At the r2SCAN level, orthorhombic ordered Ga₀.₅Al₀.₅N (No. 26) (-3% biaxial strain in (001), no Poisson relaxation) shows an average nearest-neighbor distance of 1.861 angstrom, a distance from nitrogen to the closest atom in its first coordination shell of 1.845 angstrom and a maximum first-shell N–neighbour separation r_max of 1.934 angstrom.
According to r2SCAN, orthorhombic thallium indium sulfide TlInS (No. 63) (-2.4% biaxial strain in (001), no Poisson relaxation) has an average nearest-neighbor distance of 2.734 angstrom, a distance from sulfur to the closest atom in its first coordination shell of 2.579 angstrom and a maximum first-shell S–neighbour separation r_max of 2.579 angstrom.